Simulation summary

PBE+D3(BJ) predicts that CdZnAsBr (space group R3m) has a volume per atom of 28.5 Å^3/atom.